According to DFT-LDA, Mn at the Σ9 (114)[1-10] symmetric tilt grain boundary in bcc Mo (substituting for Mo, 2.37 solute atoms per nm²) (remark: the functionals differ on the solute's moment) has a magnetic moment of the Mn solute of 0.00 μB.